DFT results

- CH$_3$N(C)CH$_2$CN(CH$_3$)CH$_3$* dissociation to CH$_3$N(C)CH$_2$CN(CH$_2$)CH$_3$* + H* at the (111) surface of nickel: harmonic transition-state theory on RPBE//rev-vdW-DF2 log10 of the forward rate constant in s⁻¹ (200 °C) 4.8, log10 of the forward rate constant in s⁻¹ (300 °C) 6.4, log10 of the forward rate constant in s⁻¹ (400 °C) 7.4, log10 of the backward rate constant in s⁻¹ (300 °C, per site at unit coverages) 5.9
- MoBr$_4$* → MoBr$_3$* + Br* on Mo(110) already carrying 5.3 × 10¹⁴ I adatoms/cm², 1.12 nm² cell: harmonic transition-state theory on r²SCAN+rVV10//rev-vdW-DF2 (remark: the same calculation in rev-vdW-DF2 missed its lab check on clean surfaces' barriers; the layer rearranges into a higher form than its reference, and a lower one may exist; the barrier may be too high, as the path starts above the reactants' lowest state; the barrier may be too low, as DFT didn't follow the whole path) log10 of the forward rate constant in s⁻¹ (200 °C) -3.7, log10 of the forward rate constant in s⁻¹ (300 °C) -0.8, log10 of the forward rate constant in s⁻¹ (400 °C) 1.2, log10 of the backward rate constant in s⁻¹ (300 °C, per site at unit coverages) -6.8
- *Al(C$_2$H$_5$)$_2$(CH$_3$) → *Al(C$_2$H$_5$)$_2$ + *CH$_3$ on the Al-terminated (110) facet of Al$_3$Ta: harmonic transition-state theory on rev-vdW-DF2 (remark: this method missed its lab check on barriers; no saddle, as the path falls straight to the products) log10 of the forward rate constant in s⁻¹ (200 °C) 12.7, log10 of the forward rate constant in s⁻¹ (300 °C) 12.8, log10 of the forward rate constant in s⁻¹ (400 °C) 12.9, log10 of the backward rate constant in s⁻¹ (300 °C, per site at unit coverages) 12.1, log10 of the reaction probability per collision from the gas (300 °C) 0.0
- RuO$_4$* → RuO$_3$* + O* on Ru(0001) already carrying 11.8 × 10¹⁴ H adatoms/cm², 1.02 nm² cell: harmonic transition-state theory on rev-vdW-DF2 (remark: this method missed its lab check on clean surfaces' barriers; it may split as it lands; may be too fast, as any rise to the separated fragments isn't counted) log10 of the forward rate constant in s⁻¹ (200 °C) 10.0, log10 of the forward rate constant in s⁻¹ (300 °C) 10.4, log10 of the forward rate constant in s⁻¹ (400 °C) 10.7
- reaction Ir(acac)2* + O* → Ir(acac)* + CH3C(O)2CHC(CH3)O* on Ir(211), acac: acetylacetonate: harmonic transition-state theory on rev-vdW-DF2 (remark: this method missed its lab check on barriers; the barrier may be far too high, as the path may not begin at the reactant's lowest pose) log10 of the forward rate constant in s⁻¹ (200 °C, per site at unit coverages) -11.0, log10 of the forward rate constant in s⁻¹ (300 °C, per site at unit coverages) -6.9, log10 of the forward rate constant in s⁻¹ (400 °C, per site at unit coverages) -3.9, log10 of the backward rate constant in s⁻¹ (300 °C, per site at unit coverages) 0.8
- reaction SiF* → F* + Si* on Ni/Si-terminated NiSi(010) (axes b < a < c): harmonic transition-state theory on r²SCAN+rVV10//rev-vdW-DF2 (remark: the same calculation in rev-vdW-DF2 missed its lab check on barriers) log10 of the forward rate constant in s⁻¹ (200 °C) 3.7, log10 of the forward rate constant in s⁻¹ (300 °C) 5.3, log10 of the forward rate constant in s⁻¹ (400 °C) 6.3, log10 of the backward rate constant in s⁻¹ (300 °C, per site at unit coverages) 4.5
- reaction of adsorbed Ir(CH$_2$CHCH$_2$) with adsorbed H to give adsorbed Ir and adsorbed CH$_3$CHCH$_2$ on Al/Ir-terminated IrAl(110): harmonic transition-state theory on RPBE//rev-vdW-DF2 (remark: a much lower path may exist) log10 of the forward rate constant in s⁻¹ (200 °C, per site at unit coverages) -5.1, log10 of the forward rate constant in s⁻¹ (300 °C, per site at unit coverages) -2.1, log10 of the forward rate constant in s⁻¹ (400 °C, per site at unit coverages) 0.0, log10 of the backward rate constant in s⁻¹ (300 °C, per site at unit coverages) 7.4
- reaction MoF* + H* → Mo* + HF* on Si-terminated hexagonal MoSi2(10-11): harmonic transition-state theory on optB88-vdW//rev-vdW-DF2 (remark: the same calculation in rev-vdW-DF2 missed its lab check on barriers; the saddle is only one stage's, and another may be higher; DFT didn't follow the whole path) log10 of the forward rate constant in s⁻¹ (200 °C, per site at unit coverages) -8.8, log10 of the forward rate constant in s⁻¹ (300 °C, per site at unit coverages) -4.7, log10 of the forward rate constant in s⁻¹ (400 °C, per site at unit coverages) -1.8, log10 of the backward rate constant in s⁻¹ (300 °C, per site at unit coverages) 11.9
- CHNH$_2$(ads) → CNH$_2$(ads) + H(ads) on Ti$_5$Si$_3$(0001) with mixed Si/Ti termination: harmonic transition-state theory on r²SCAN+rVV10//rev-vdW-DF2 (remark: the same calculation in rev-vdW-DF2 missed its lab check on barriers; run without spin, with rev-vdW-DF2's change with spin added; the program warned about an electronic state) log10 of the forward rate constant in s⁻¹ (200 °C) 6.0, log10 of the forward rate constant in s⁻¹ (300 °C) 7.3, log10 of the forward rate constant in s⁻¹ (400 °C) 8.2, log10 of the backward rate constant in s⁻¹ (300 °C, per site at unit coverages) -2.1
- reaction Ni(CH3NC(CH3)NCH2)(Me-amd)* → Ni(Me-amd)* + CH3NC(CH3)NCH2* on Ni-terminated δ-Ni2Si(100) (axes b < a < c), Me-amd: N,N'-dimethylacetamidinate: harmonic transition-state theory on rev-vdW-DF2 (remark: this method missed its lab check on barriers) log10 of the forward rate constant in s⁻¹ (200 °C) 10.1, log10 of the forward rate constant in s⁻¹ (300 °C) 10.7, log10 of the forward rate constant in s⁻¹ (400 °C) 11.1, log10 of the backward rate constant in s⁻¹ (300 °C, per site at unit coverages) 7.9
- reaction Rh(acac)(CO)2* → Rh(CH3C(O)CHC(CH2)O)(CO)2* + H* on Rh(111) precovered with 23.5 B per nm², 1.57 nm² cell, acac: acetylacetonate: harmonic transition-state theory on rev-vdW-DF2 (remark: this method missed its lab check on clean surfaces' barriers; the surface itself rearranges; the layer has a lower arrangement that the search missed; the barrier may be too high, as the path starts above the reactants' lowest state; the search may have missed a lower arrangement of the layer; may be too fast, as any rise to the separated fragments isn't counted) log10 of the forward rate constant in s⁻¹ (200 °C) -10.7, log10 of the forward rate constant in s⁻¹ (300 °C) -6.8, log10 of the forward rate constant in s⁻¹ (400 °C) -4.0
- the reaction Ti(CH3NCH2)(N(CH3)2)* → Ti(N(CH3)2)* + CH3NCH2* on Si/Ti-terminated C54-TiSi2(131) (axes a < b < c): harmonic transition-state theory on RPBE//rev-vdW-DF2 (remark: the barrier may be too low, as DFT didn't follow the whole path) log10 of the forward rate constant in s⁻¹ (200 °C) -6.6, log10 of the forward rate constant in s⁻¹ (300 °C) -3.2, log10 of the forward rate constant in s⁻¹ (400 °C) -0.9, log10 of the backward rate constant in s⁻¹ (300 °C, per site at unit coverages) 7.1